| crystal | space group | case | theory | remark | result | measured |
|---|---|---|---|---|---|---|
| MoReNb2S8 | - | two-dimensional structure | GFN1-xTB (tight binding) | - | density of states within about 0.2 eV of the Fermi level 0.579 states/eV per atom | - |
| TaZrRuN3 | P-6 | - | AM05 | - | density of states within about 0.2 eV of the Fermi level 0.597 states/eV per atom | - |
| Tl2MgAs2 | R-3m | in the MgAl2As2 lattice | r2SCAN | - | density of states within about 0.2 eV of the Fermi level 0.145 states/eV per atom | - |
| Co6PtNi | P-6m2 | +2% uniaxial strain along [11-20], other dimensions held | PBEsol | - | density of states within about 0.2 eV of the Fermi level 0.707 states/eV per atom; spin polarisation near the Fermi level -51.62 %; largest spin moment on one atom 1.711 μB; uniaxial stress, positive in tension 6.816 GPa | - |
| Ge2Au2Te5 | P-3m1 | - | PBE | doubtful | density of states within about 0.2 eV of the Fermi level 0.394 states/eV per atom | - |
| GaMn2P3 | P-6m2 | under an applied pressure of 9 GPa | LDA | - | density of states within about 0.2 eV of the Fermi level 0.756 states/eV per atom; spin polarisation near the Fermi level -24.62 %; largest spin moment on one atom 0.303 μB | - |
| Zr4HfCN4 | R-3m | +3% uniaxial strain parallel to [0001] | PBE | - | density of states within about 0.2 eV of the Fermi level 0.288 states/eV per atom | - |
| hexagonal close-packed metallic lithium | - | +1% uniaxial strain parallel to [11-20] | optB88-vdW | - | density of states within about 0.2 eV of the Fermi level 0.487 states/eV per atom; mean Fermi velocity 7.649 10⁵ m/s; energy relative to the unstrained cell 0.075 meV/atom; uniaxial stress, positive in tension 0.097 GPa | - |
| WZrHfC | P-6m2 | - | LAK | - | density of states within about 0.2 eV of the Fermi level 0.773 states/eV per atom | - |
| InBNP | P-6m2 | in the GaBNP lattice | rSCAN | - | density of states within about 0.2 eV of the Fermi level 0.329 states/eV per atom | - |
| manganese monoantimonide | P63/mmc | - | PBE | - | density of states within about 0.2 eV of the Fermi level 0.621 states/eV per atom; mean Fermi velocity 3.692 10⁵ m/s; spin polarisation near the Fermi level -18.53 %; largest spin moment on one atom 3.155 μB | ordered moment = 3.3 μB (powder, for Mn, 293 K, form factor extrapolated to H = 0, neutron diffraction) |
| WC-type tantalum(III) nitride | - | (0001) plane strained biaxially by -2% | PBEsol | - | density of states within about 0.2 eV of the Fermi level 0.033 states/eV per atom; energy relative to the unstrained cell 24.26 meV/atom; mean in-plane stress, positive in tension -18.15 GPa | - |
| Hf3Zr3Al2N2 | Amm2 | +3.6% biaxial strain in the (100) plane | LDA | - | density of states within about 0.2 eV of the Fermi level 0.552 states/eV per atom | - |
| NbTaZr2Si4 | Pmmm | - | PBE | - | density of states within about 0.2 eV of the Fermi level 0.445 states/eV per atom | - |
| HFeS2 | Pnnm | - | LDA | - | density of states within about 0.2 eV of the Fermi level 0.620 states/eV per atom; spin polarisation near the Fermi level 14.24 %; largest spin moment on one atom 0.435 μB | - |
| NaCl-type aluminium arsenide | - | - | WC | - | density of states within about 0.2 eV of the Fermi level 0.396 states/eV per atom; mean Fermi velocity 7.404 10⁵ m/s | - |